formula; case; theory; shortest Sc-N distance to the leaving ligand in the reactant [Å]; maximum Sc-N distance to the leaving ligand in the reactant [Å]; total bond order to the leaving ligand (Wiberg-Mayer analysis); Bader charge of the leaving ligand in the reactant [e]; electronic bond dissociation energy without fragment relaxation [kJ mol⁻¹]
the gas-phase reaction Sc(nacnac)3 → Sc(nacnac)2 + nacnac; nacnac: N,N'-dimethyl-2,4-pentanediiminato; PBE0-D3(BJ); 2.232; 2.237; 0.81; -0.71; 548